First-principles data

SevenNet-l3i5 (machine-learned potential) gives RbMg₄SbBi₂ (P4/mmm, no. 123) a formation energy of -0.4 eV atom⁻¹.
DFT-PBEsol gives In₃ScO₆ (R3̄, no. 148) a formation energy of -2.1 eV atom⁻¹.
DFT-PBEsol predicts that magnesium metastannate (Imma, no. 74) has a formation energy of -2.0 eV atom⁻¹.
rVV10 predicts that Li₂PbGeTe₃Se (Cm, no. 8) (remark: doubtful: it includes the strain energy of another functional's geometry) has a formation energy of -0.5 eV atom⁻¹.